First-principles data

When the reaction N-HfCl3* + NH3 + NH3 → N-HfCl2(NH2)* + NH3·HCl (co-reactant's ligand exchange; following N-H* + HfCl4 → N-HfCl3* + HCl; the grafted Hf is bonded to one N and three NH2 of the surface) on β-Si3N4(0001) with mixed NH2 (6.0 per nm²) and NH (6.0 per nm²) termination (lateral cell area of 1.50 nm²) is calculated with r²SCAN+rVV10 (remark: this method missed its lab check on barriers), the barrier height referenced to the adsorbed state is 0.57 eV, the apparent activation energy (TS relative to the separated reactants) is -0.37 eV and the reverse barrier height with respect to an intermediate is 0.43 eV. When the reaction Mg-O-H* + Hf(NMe2)4 → Mg-O-Hf(NMe2)3* + HNMe2 (next cycle's ligand exchange; following O-H* + MgCp2 → O-Mg(C5H5)* + CpH and then O-Mg(C5H5)* + H2O → O-Mg(OH)* + CpH; the grafted Mg is bonded to two O and one OH of the surface) on α-cristobalite SiO2(101) with single silanols (one OH per surface Si) at 4.9 per nm² (lateral cell area of 1.63 nm²) is calculated with RPBE//r²SCAN+rVV10 (remark: r2SCAN+rVV10 missed its lab check on barriers; a barrierless path may exist; a lower path may exist; other bonds change too; the reference surface relaxed to a lower form), the barrier height referenced to the adsorbed state is -0.11 eV. We ran HSE06-D3(BJ)//r²SCAN+rVV10 on the ligand transfer F* + SOCl2 → Cl* + SOFCl, which hands Cl to a top Hf atom (originally bonded to 6 F) on HfF4(100) (1.52 nm² cell) (remark: r2SCAN+rVV10 missed its lab check on barriers; a higher saddle may lie on the way; a lower path may exist) and found that its E(TS) − E(adsorbed state) is 1.33 eV, its energy of the transition state relative to the isolated reactants is 0.21 eV, its activation energy of the reverse reaction, measured from the adsorbed products is 0.39 eV and its effective barrier including desorption, defined as the largest rise from any state to a later state is 1.33 eV. We ran ωB97M-V//r²SCAN+rVV10 on the reaction Hf(NEtMe)4 → Hf(NEtMe)3* + NEtMe* (opening one of the surface's Si-Si bonds; Hf(NEtMe)4 = tetrakis(ethylmethylamido)hafnium) on H-passivated Si(100)-2×1 with each dimer atom bonded to one H (slab cell with a surface area of 1.18 nm²) (remark: r2SCAN+rVV10 missed its lab check on barriers; crowded by its periodic images) and found that its surface reaction barrier starting from the adsorbed state is 1.25 eV and its apparent barrier (transition state vs. separated reactants) is 0.25 eV. We ran ωB97M-V//r²SCAN+rVV10 on the ligand transfer F* + SiCl4 → Cl* + SiFCl3, which hands Cl to a top Sn atom (originally bonded to 6 F) on SnF4 (001) surface (A = 1.65 nm² per surface cell) (remark: r2SCAN+rVV10 missed its lab check on barriers) and found that its E(TS) − E(adsorbed state) is 1.05 eV, its energy of the transition state relative to the isolated reactants is 0.70 eV, its activation energy of the reverse reaction, measured from the adsorbed products is 2.00 eV and its effective barrier including desorption, defined as the largest rise from any state to a later state is 1.05 eV. When the reaction GaCl3(g) + H* → GaCl2* + HCl(g) (exchange with a surface group; the molecule's Cl atom bonds to the surface group's H atom, and the rest of the molecule stays on the surface) at a surface N adatom on 2×2-reconstructed GaN(0001) surface with N adatoms and H coverage (lateral cell area of 1.05 nm²) is calculated with r²SCAN+rVV10 (remark: not checked against measurements; the saddle may be that of another motion), the barrier height referenced to the adsorbed state is 3.30 eV, the apparent activation energy (TS relative to the separated reactants) is -0.04 eV, the reverse reaction barrier relative to the adsorbed product state is 0.00 eV and the energetic span of the reaction path, desorption included (largest rise from any state to a later one) is 3.79 eV. When the ligand transfer O* + CF4 → O-CF3* + F*, which hands F to a top Mo atom (originally bonded to 6 O) on clean (010)-oriented α-MoO3 slab (A = 1.29 nm² per surface cell) is calculated with HSE06-D3(BJ)//r²SCAN+rVV10 (remark: not checked against measurements; the slab may be too thin), the E(TS) − E(adsorbed state) is 3.57 eV, the energy of the transition state relative to the isolated reactants is 3.46 eV, the reverse activation energy is 2.75 eV and the largest cumulative energy rise between any state and a later one on the reaction pathway is 3.57 eV. We ran HSE06-D3(BJ)//r²SCAN+rVV10 on the reaction SiH2(g) + Cl* → SiH2Cl* (insertion in a surface bond) at a surface Ge atom on Cl-covered Ge(111) (1.25 nm² cell) (remark: not checked against measurements; a barrierless path may exist; other bonds change too; the products lie above the transition state; the saddle covers only part of the step) and found that its activation barrier from the start of the path is 1.26 eV. We ran rev-vdW-DF2//r²SCAN+rVV10 on the reaction AlMe2* → AlMe* + Me* (further dissociation; following AlMe3 → AlMe2* + Me*; the grafted Al is bonded to three Rh of the surface) on pristine Rh(111) surface (lateral cell area of 0.99 nm²) (remark: not checked against measurements; its electronic state is in doubt; r2SCAN+rVV10's magnetism here may be an artefact) and found that its reaction barrier is 0.01 eV and its reverse activation energy is 0.04 eV. When the reaction N-H* + Ge2H6 → N-GeH2(GeH3)* + H2 on amorphous Si2N2O with 1.7 NH2, 3.4 OH and 3.4 NH per nm² (1.18 nm² cell) is calculated with r²SCAN+rVV10 (remark: this method missed its lab check on barriers; its edge-sharing tetrahedra may be unusually reactive; one patch of a glass that a learned potential made; the slab has a lower form), the surface reaction barrier starting from the adsorbed state is 1.83 eV and the apparent barrier (transition state vs. separated reactants) is 1.36 eV. When the reaction BH3 → BH2* + H* (dissociative adsorption) on pristine Mo(110) surface (lateral cell area of 1.12 nm²) is calculated with r²SCAN+rVV10 (remark: this method missed its lab check on barriers), the barrier height referenced to the adsorbed state is 0.35 eV, the apparent activation energy (TS relative to the separated reactants) is -2.83 eV and the reverse activation energy is 0.34 eV. When the reaction Mo(NtBu)2(NMe2)2 → C12H29MoN4* + H* (by C-H scission; Mo(NtBu)2(NMe2)2 = bis(tert-butylimido)bis(dimethylamido)molybdenum) on pristine Pt(111) (slab cell with a surface area of 1.07 nm²) is calculated with RPBE//r²SCAN+rVV10 (remark: r2SCAN+rVV10 missed its lab check on barriers; its electronic state is in doubt), the surface reaction barrier starting from the adsorbed state is 0.86 eV and the apparent barrier (transition state vs. separated reactants) is 1.80 eV.